| Compound | System | Functional | Remark | Result |
|---|---|---|---|---|
| substitutional nitrogen (N_O) near the interface in an amorphous Al₂O₃-on-In₃GaZn₂O₈ stack, both layers amorphous | 0.1 Å deep in the a-In₃GaZn₂O₈ layer measured from interface 1, bonded to 1 Al, 1 Ga and 1 In | DFT-r2SCAN | one site in one model; one charge is only metastable; the glass itself may hold the carrier; includes a wider rearrangement of the stack; an unsure charge correction; its depth differs with its charge; the same calculation in HSE06 missed its lab check | trap energy E_T − E_V for the +3/+2 transition, with respect to the a-In₃GaZn₂O₈ valence band 1.47 eV |
| substitutional zinc (Zn_Hf) near the interface in an amorphous HfO₂-on-In₃GaZn₂O₈ stack, both layers amorphous | z = 2.0 Å into a-HfO₂ (z = 0 at interface 1), bonding neighbors: 8 O | DFT-r2SCAN | one site in one model; a metastable level in HSE06; includes a wider rearrangement of the stack; involves a charge at which the stack's own anions bond to each other; not converged with the cell's size; the same calculation in HSE06 missed its lab check | trap energy E_T − E_V for the 0/-1 transition, with respect to the a-In₃GaZn₂O₈ valence band 0.52 eV |